DFT results

When AlN (P63mc) is measured, the band gap is 6.2 eV (wurtzite, 298 K). wurtzite aluminum nitride was studied in HSEsol, where its calculated widest band gap in the vicinity of the Fermi level equals 5.367 eV and its calculated energy of the lowest unoccupied state relative to the highest occupied state equals 5.367 eV.
Experimentally, undoped ZnO (hexagonal, P63mc) has a band gap of 3.3 eV. A nitrogen-on-oxygen substitution in B4 zinc oxide (with 6.25% nitrogen) was studied in HSE03, where its calculated widest band gap in the vicinity of the Fermi level equals 1.241 eV, its calculated energy of the lowest unoccupied state relative to the highest occupied state equals 0.643 eV, its total spin magnetic moment of the cell equals 1 μB and its largest local magnetic moment (spin contribution) equals 0.458 μB.
As measured, Hf0.5Ti0.5O2 (orthorhombic, Pbcn) has an optical gap of 3.42 eV (film, as deposited, indirect allowed transition, XPS Hf:Ti 0.48:0.52, optical absorption). A neutral oxygen-site vacancy (next to 1 Hf and 2 Ti) in ordered Hf0.5Ti0.5O2 in P2_12_12 (simulation box of 24 atoms) was studied in HSE06, where its calculated widest band gap in the vicinity of the Fermi level equals 3.407 eV and its calculated energy of the lowest unoccupied state relative to the highest occupied state equals 0.905 eV.
SnGe3Se2Te2 in Pm was studied in PBE0 (remark: doubtful: the step to a band edge, which was taken from another method's bands, may not hold here), where its calculated widest band gap in the vicinity of the Fermi level equals 1.589 eV and its calculated energy of the lowest unoccupied state relative to the highest occupied state equals 1.589 eV.